ordered PbS₀.₅Se₀.₅ [I4₁/amd, no. 141], 3 GPa / AM05 / lowest q = 0 optical phonon frequency ν_opt (minus sign if imaginary): 37.66 cm-1
Ir3Pd3Ge2Si [Amm2] / MACE-MPA-0 (machine-learned potential) (remark: doubtful: the cell is unstable against strain in DFT) / bulk modulus B: 204 GPa
tetragonal diplatinum silicide / r2SCAN+SOC / D(E) averaged from about 0.2 eV below to about 0.2 eV above EF: 0.253 states/eV per atom
TiAu2Sn [P4/mmm] / PET-OMAD-S (machine-learned potential) / arithmetic mean of the Voigt and Reuss shear moduli: 35.30 GPa / E_VRH: 96.91 GPa / elastic stiffness coefficient c11: 160.6 GPa / elastic stiffness coefficient c12: 99.34 GPa / elastic stiffness coefficient c13: 115.3 GPa / elastic stiffness coefficient c33: 162.9 GPa